Calculated properties

Compound & System & Functional & Remark & ΔH_298K for the reaction [eV] \\
\hline
reaction 2 Zn(C2H5)2(g) + MoO2I2(g) → Mo(s) + 2 Zn(C2H5)I(g) + C2H4(g) + 2 CO(g) + 3 H2(g) & - & CCSD(T) with measured sublimation enthalpies & - & 0.82 \\
reaction RhF6(g) + 2 NH3(g) → Rh(s) + N2(g) + 6 HF(g) & - & ωB97M(2) with measured sublimation enthalpies & the same calculation in ωB97M-V missed its lab check & -8.72 \\
the reaction Ir(MeCp)(cod)(g) + 14 (CH3)2NNH2(g) → Ir(s) + 14 CH3NCH2(g) + 14 HCN(g) + 47/2 H2(g) & cod: 1,5-cyclooctadiene & CCSD(T) with measured sublimation enthalpies & - & 17.04 \\
reaction Ru(dmbd)(CO)3(g) + 15/2 O2(g) → Ru(s) + 9 CO2(g) + 5 H2(g) & dmbd: 2,3-dimethylbutadiene & ωB97M-V with measured sublimation enthalpies & this method missed its lab check & -31.51 \\
reaction Ti(N(CH3)2)2Cl2(g) + 4 SiHCl3(g) → TiSi2(s) + 2 SiCl4(g) + 2 CH3NCH2(g) + 6 HCl(g) & - & ωB97M(2) with measured sublimation enthalpies and rev-vdW-DF2's formation energy of the solid & the same calculation in ωB97M-V missed its lab check & 6.70 \\
reaction MoH2Cp2(g) + Si2H6(g) → MoSi2(s) + CpH(g) + 5/2 C2H2(g) + 7/2 H2(g) & - & ωB97M-V with measured sublimation enthalpies and rev-vdW-DF2's formation energy of the solid & this method missed its lab check & 2.47 \\